DFT results

Q: What does HSE06 give for the (100) surface of Pd5Au2Sb (I4/mmm) (10.2 Å film)?
A: The calculated band gap Eg is 0.00 eV.

Task: estimate the PBEsol+DMFT result for monoclinic SnVSe4 (P2/m).
Answer: calculated band gap Eg 0.00 eV

Task: estimate the HSE06 result for Ni7PtSn8 (P-3m1).
Answer: calculated band gap Eg 0.00 eV

Q: What does optPBE-vdW give for an isolated sheet of tetragonal NbF4 (I4/mmm) (3 layers)?
A: The calculated band gap Eg is 0.00 eV.

Task: estimate the BEEF-vdW result for a (11-20) surface slab of BiZnFr (about 9 Å thick, with As for the outermost Bi).
Answer: calculated band gap Eg 0.68 eV

Task: estimate the HSE06 result for the (110) surface of Rb2PdF3Cl (Amm2) (8.9 Å film).
Answer: calculated band gap Eg 3.58 eV

Q: What does r2SCAN give for a (11-20)-oriented rhombohedral Sn2Pb3Se2Te3 surface (R3m) (8.8 Å film)?
A: The calculated band gap Eg is 1.00 eV.

Q: What does HSE06+D3(BJ) give for an isolated sheet of trigonal SbTeBr (P3m1) (5 layers)?
A: The calculated band gap Eg is 0.00 eV.

Q: What does GAM give for hexagonal AlNbTiN (P-6m2)?
A: The calculated band gap Eg is 0.00 eV.

Q: What does HSE06 give for a (100)-oriented orthorhombic ordered W0.75Mo0.25C surface (Imm2) (5.8 Å film)?
A: The calculated band gap Eg is 0.00 eV.

Task: estimate the r2SCAN result for monoclinic ordered CuMg0.5Zn0.5P2O7 (C2).
Answer: calculated band gap Eg 0.82 eV

Q: What does MN15 give for orthorhombic CdCu2SiTe4 (Fmm2)?
A: The calculated band gap Eg is 2.62 eV.

Q: What does HSE03 give for a (100) surface slab of Ni3Pt4W2 (about 8 Å thick (on the ordered crystal's own axes), with Co for the outermost Ni)?
A: The calculated band gap Eg is 0.00 eV.

Q: What does PBEsol give for a (001)-oriented monoclinic Sn3Se4 surface (C2/m) (6.2 Å film)?
A: The calculated band gap Eg is 0.71 eV.

Q: What does r2SCAN give for a (10-10)-oriented rhombohedral AgPd2RhSc4 surface (R-3m) (4.0 Å film)?
A: The calculated band gap Eg is 0.00 eV.

Q: What does PBEsol give for a (100)-oriented monoclinic AuLaO3 surface (P2_1/m) (15.3 Å film)?
A: The calculated band gap Eg is 1.65 eV.

Q: What does HISS give for orthorhombic MoW4Nb (Cmm2)?
A: The calculated band gap Eg is 0.00 eV.

Q: What does OFR2 give for orthorhombic PtIr5Mo2 (Amm2)?
A: The calculated band gap Eg is 0.00 eV.

Task: estimate the PBEsol result for rhombohedral Co9WVTi (R3m).
Answer: calculated band gap Eg 0.00 eV

Q: What does r2SCAN give for Co2Pt3Mn4 (C2/m)?
A: The calculated band gap Eg is 0.00 eV.

Q: What does rev-vdW-DF2 give for monoclinic Ga2InS2Se (Cm)?
A: The calculated band gap Eg is 1.09 eV.

Q: What does HSE06 give for the (110) surface of ScPtAgIn (F-43m) (7.0 Å film)?
A: The calculated band gap Eg is 0.00 eV.

Q: What does WC give for the (11-20) surface of YPtP (P-6m2) (12.2 Å film)?
A: The calculated band gap Eg is 0.00 eV.

Task: estimate the HSEsol result for a (110)-oriented triclinic SnPdAg2F8 surface (P-1) (11.2 Å film).
Answer: calculated band gap Eg 2.81 eV

Q: What does r2SCAN give for a (11-20)-oriented trigonal Cu3NiCo2 surface (P3m1) (7.4 Å film)?
A: The calculated band gap Eg is 0.00 eV.

Task: estimate the OFR2 result for Rb4CuAu3O8 (Cm).
Answer: calculated band gap Eg 0.81 eV

Q: What does HISS give for a (001) surface slab of Cu8AgPt3 (about 13 Å thick ({111} on the underlying cubic axes), with Co for the outermost Cu)?
A: The calculated band gap Eg is 0.00 eV.

Task: estimate the HISS result for a (100)-oriented orthorhombic SnLa2O5 surface (Pbam) (9.8 Å film).
Answer: calculated band gap Eg 4.44 eV

Task: estimate the PBEsol+DMFT result for cubic ordered Nb3Te0.5Se0.5 (Pm-3).
Answer: calculated band gap Eg 0.00 eV

Task: estimate the GW (G₀W₀@r2SCAN) result for monoclinic ordered Al0.5Ga1.5Te5 (Cm).
Answer: calculated band gap Eg 1.38 eV

Task: estimate the r2SCAN+SOC result for a (110)-oriented tetragonal ULi4O5 surface (I4/m) (14.2 Å film).
Answer: calculated band gap Eg 1.99 eV

Q: What does PBEsol give for monoclinic Zn2CuBSe4 (C2)?
A: The calculated band gap Eg is 1.02 eV.